PBEsol gives a single Ru adatom at a B step (with a triangular microfacet), with Ti in every third site of its edge, of Ru(0001) (remark: the adatom is metastable, as it's lower once it enters or rearranges the surface; functionals disagree on its spin; the added element's arrangement is assumed) a relative energy of the lower-edge step site (terrace = 0) of -0.641 eV.

r²SCAN+rVV10 gives the reaction Ru(tmm)(CO)3 → Ru(tmm)(CO)2* + CO (Ru(tmm)(CO)3 = tricarbonyl(trimethylenemethane)ruthenium) at a full inhibitor layer of butanethiol (bound by BuSH + OH* → C4H9S* + H2O; 3.3 per nm²) on amorphous HfO2 with 6.7 OH per nm² (1.19 nm² cell) (remark: not checked against measurements; a structure isn't fully relaxed; from a constrained structure, not a true saddle; one patch of a glass that a learned potential made) an energy of the transition state with respect to the separated reactants of 3.13 eV, an activation energy E$_{a}$ referenced to the adsorbed state of 3.83 eV and a transition-state energy difference between the inhibited and uninhibited surfaces (inhibited − uninhibited, each at its best site) of 2.43 eV.

HSE06-D3(BJ)//r²SCAN+rVV10 gives an inhibitor layer of hexamethyldisilazane (bound by SiMe3(NHSiMe3) + H* → SiC3H9* + SiC3H11N) on methylated a-SiO$_{2}$ (SiOCH model) with 2.8 Si-CH$_{3}$ and 1.4 OH per nm² (1.45 nm² supercell) (remark: r2SCAN+rVV10 missed its lab check on layers' densities and losses; another form might fill its gaps; one patch of a glass that a learned potential made; the slab may have a lower form) a reaction energy per additional molecule on increasing the coverage from 0 to 0.7 nm⁻² of -0.89 eV and a reaction energy per additional molecule on increasing the coverage from 0.7 to 1.4 nm⁻² of 0.41 eV.

scalar-relativistic MP2 predicts that the He–Co pair (neutral atoms, isolated) (ΔE = E$_{pair}$ − ΣE_atom, lowest electronic state identified) (remark: not checked against measurements) has an interaction potential at an internuclear distance of 0.25 Å of 758.8 eV, an interaction potential at an internuclear distance of 0.3 Å of 491.0 eV, an interaction potential at an internuclear distance of 0.35 Å of 328.9 eV, an interaction potential at an internuclear distance of 0.4 Å of 227.5 eV, an interaction potential at an internuclear distance of 0.45 Å of 162.1 eV and an interaction potential at an internuclear distance of 0.5 Å of 118.5 eV.